DFT results

compound & space group & method & adsorption energy of H by r2SCAN [eV] & adsorption energy of NH2 by r2SCAN [eV] & adsorption energy of H less that of NH2 by r2SCAN [eV] \\
\hline
(010) orthorhombic ScCu$_{14}$Al surface & Pmm2 & DFT (r2SCAN) & -0.61 & -0.84 & 0.23 \\